With rev-vdW-DF2, we obtain for the in-layer Ru interstitial defect in free-standing ML 2H-WSe2 (remark: the same atoms are lower as another defect; not checked against measurements) a neutral formation energy referenced to hcp Ru of 4.62 eV.